Simulation summary

Formula; System; Theory; Remark; Result
CH2CHC* dissociation to CHCHC* + H* at the (0001) surface of ruthenium; -; r2SCAN+rVV10//rev-vdW-DF2; the same calculation in rev-vdW-DF2 missed its lab check; activation energy (E_a) relative to the adsorbed reactant state 0.33 eV
the reaction CH3* → CH2* + H* on Mo(110) precovered with 7.1 CH3 per nm²; 1.12 nm² cell; optB88-vdW//rev-vdW-DF2; the same calculation in rev-vdW-DF2 missed its lab check on clean surfaces' barriers; "activation energy (E_a) relative to the adsorbed reactant state 0.65 eV; coverage-induced shift of the transition-state energy from its clean-surface value, both relative to the gas phase 0.70 eV"